DFT results

[ωB97X-D3(BJ)] the gas-phase protolysis WHCl4 + H2 → WH2Cl3 + HCl (remark: a structure keeps a stray imaginary mode): newly formed W–H bond distance in product 1 = 1.67 Å, MBO of the newly formed W–H bond in product 1 = 0.92, net atomic charge of W in the first product by Hirshfeld partitioning = 0.44 e
[ωB97X-D3(BJ)] the transition state of the gas-phase protolysis WH2Cp2 + CH3SH → WH(CH3S)Cp2 + H2, singlet path: breaking W–H bond length = 2.28 Å, bond order (Mayer) of the W–H bond undergoing cleavage = 0.17, breaking H–S bond length = 2.19 Å, bond order (Mayer) of the H–S bond undergoing cleavage = 0.05, bond-forming W···S distance = 3.24 Å, Mayer bond order (MBO) of the W–S bond being formed = 0.48